{"compound": "BCl3 adsorbed on bare NiO(100)", "system": "coverage 0.73 per nm², intact", "method": "r2SCAN+rVV10", "remark": "no Hubbard U", "adsorption-induced deformation energy of the surface [eV]": 0.77, "E(adsorbate in adsorbed geometry) − E(relaxed free adsorbate) [eV]": 2.01, "interaction energy of the deformed adsorbate and surface [eV]": -5.17, "nonlocal dispersion contribution to the adsorption energy [eV]": -0.44, "ΔZPE of adsorption [eV]": 0.03, "ω_max of the adsorbate (harmonic) [cm^-1]": 965}
{"compound": "gallium interstitial in hydrogenated SiCN glass, 21 at.% hydrogen", "system": "q = +1, E_F = E_g/2 above the VBM, average of the lowest-energy sites of all cells", "method": "PBEsol on r2SCAN geometries", "remark": "not checked against measurements; the glass is a bond-switching model; the guest binds to a flaw of the glass in some cells; the glass settled further in some cells", "solution energy relative to bulk Ga [eV]": 0.29}
{"compound": "cubic BP", "system": "N interstitial (N_i), -1 charge state, 1 × 10²⁰ defects per cm³, excluding phonon scattering by free carriers", "method": "r2SCAN + T-matrix and Boltzmann transport", "remark": "this method missed its lab check on dopants that give free carriers; may not be converged in the phonon mesh; rough, as an atom is too loosely held to be harmonic", "thermal conductivity (lattice part, 200 K) [W m-1 K-1]": 412, "thermal conductivity (lattice part, 400 K) [W m-1 K-1]": 189, "thermal conductivity (lattice part, 600 K) [W m-1 K-1]": 129}
{"compound": "ordered Hf0.5Zr0.5O2", "space_group": "Pc, monoclinic", "system": "C–N defect pair (CO–NO), polar orthorhombic phase, Hf and Zr in alternate (001) planes, charge 0, spin 1/2, on the O site with 2 Hf and 2 Zr at a mean 2.19 Å and the O site with 2 Hf and 2 Zr at a mean 2.19 Å, about C1 symmetry, nucleus: Hf with 6 O at 2.02 to 2.26 Å and 1 N at 2.56 Å, 3.6 Å from the atom with the most spin", "method": "r2SCAN on HSE06 geometries", "local spin population from Voronoi analysis [electrons]": 0.023}
{"compound": "amorphous As2Se3", "system": "one CO molecule", "method": "r2SCAN+rVV10", "remark": "not checked against measurements; a learned potential made the glass; in some cells a lower path may be missing, or one of the path's saddles is unconfirmed, so the barrier may be too low", "median activation energy of permeability for 5 model cells (peak of the lowest-barrier path across the glass, gas-phase reference) [eV]": 0.84, "zero-point-corrected permeation barrier (maximum along the most favorable pathway through the glass, referenced to the isolated gas-phase species, median of 5 simulation cells) [eV]": 0.87, "median E_a for diffusion (highest transition state on the easiest route through the glass vs. the most stable site, n = 5 cells) [eV]": 0.95, "E_diff incl. ZPE (top of easiest path through the glass vs. lowest site, median of 5 cells) [eV]": 0.95}
{"compound": "Al(hfac)I2 adsorbed on Al/Cu-terminated θ-CuAl2(101)", "system": "hfac: hexafluoroacetylacetonate", "method": "optB88-vdW//rev-vdW-DF2", "remark": "the same calculation in rev-vdW-DF2 missed its lab check; some starts fell apart, so it may be short-lived", "adsorption energy ΔE_ads (exothermic negative) [eV]": -2.06, "E_f vs. Al(s), HI(g), H2O(g), CH4(g), HF(g) and H2(g) [eV]": 3.51}
{"compound": "alpha-quartz SiO2", "space_group": "P3_221, trigonal", "system": "Mg–Mg defect pair (MgSi–MgSi), charge -1, spin 1/2, about C1 symmetry, nucleus: Mg with 4 O at 1.84 to 2.20 Å, part of the defect, 4.64 Å from the atom with the most spin", "method": "PBEsol on HSE06 geometries", "e²qQ/h for ²⁵Mg [MHz]": 12.8, "local spin population from Voronoi analysis [electrons]": 0.000}
{"compound": "anatase TiO2", "space_group": "I41/amd", "system": "interstitial Be, in the lowest form on its migration path", "method": "r2SCAN meta-GGA", "remark": "not checked against measurements", "lowest principal elastic dipole moment at charge +2 and E_F = E_v (positive sign: defect expands the lattice) [eV]": 3.9, "middle principal elastic dipole moment at charge +2, Fermi level at VBM (sign convention: positive expands the crystal) [eV]": 3.9, "highest elastic dipole principal value for the defect with charge +2, Fermi level at the top of the valence band (expansion positive) [eV]": 6.9}
{"compound": "reactant-side complex (gas-phase protolysis, RuCl2(CO)3 + N2H4 → Ru(NH2NH)Cl(CO)3 + HCl)", "system": "multiplicity = 1", "method": "ωB97X-D3(BJ)", "separation of the hydrogen and chlorine atoms between which the reaction forms a bond [Å]": 2.42, "Mayer bond index of the H-Cl bond that the reaction creates": 0.08}
{"compound": "monoclinic HfO2", "space_group": "P21/c", "system": "W on Hf's site next to a vacancy of O, on the O site with 3 Hf neighbours at a mean 2.08 Å, net spin 2 μB at charge -2 and 1 μB at charge -3", "method": "HSE06 hybrid DFT", "remark": "the spin is unsure; such values missed their lab check", "Franck–Condon relaxation energy in charge state -2 after a vertical transition from charge state -3 [eV]": 0.78, "dimensionless Huang–Rhys coupling constant S for the defect relaxing in charge state -2 from its charge -3 geometry": 22, "effective vibrational energy ħΩ of the charge -2 state along the -2/-3 configuration coordinate [meV]": 27, "Franck–Condon relaxation energy in charge state -3 after a vertical transition from charge state -2 [eV]": 0.77, "dimensionless Huang–Rhys coupling constant S for the defect relaxing in charge state -3 from its charge -2 geometry": 21, "effective vibrational energy ħΩ of the charge -3 state along the -2/-3 configuration coordinate [meV]": 28}
{"compound": "bare θ-TaN(0001), ending in Ta", "system": "surface Ta atom (bonded to 3 N, and to 2 O and C of the adsorbate; 0.1 Å above the adsorbate-free surface's top heavy atom) beside reacted HCOOH (split into CH2O (on Ta) and O (on Ta)), coverage 1.12 × 10¹⁴ cm⁻²", "method": "r2SCAN ΔSCF on r2SCAN+rVV10 geometries", "remark": "its lab check passed, but had no case like this; the surface is metastable, as it has a lower form; other products may be lower", "Ta 4f7/2 chemical shift referenced to the substrate's own Ta 4f7/2 line [eV]": -0.23, "Ta 4f7/2 XPS shift due to initial-state effects, measured from the substrate's own peak [eV]": 0.07, "final-state component of the Ta 4f7/2 CLS (referenced to the substrate line) [eV]": -0.30}
{"compound": "Mo(110)/a-SiO2/Mo(110) (+1.8 O/nm²)", "system": "O atom (bonded to 1 Si at 1.57 Å and 1 La at 2.24 Å with an angle of 120°; bonded to the added La; 3.5 Å into the amorphous SiO2 from the electrode's outer plane) at La on Si's site (3.9 Å into the amorphous SiO2 from the electrode's outer plane) in a stack", "method": "LAK ΔSCF on r2SCAN geometries", "remark": "atoms' shifts narrowly missed their lab check; one small model of the interface; the stack has a lower, rebuilt form; includes a wider rearrangement of the stack; atoms move off their sites; the oxide's binding energies are probably too high", "O 1s CEBE (zero at E_F, scale calibrated to one measured line) [eV]": 529.68}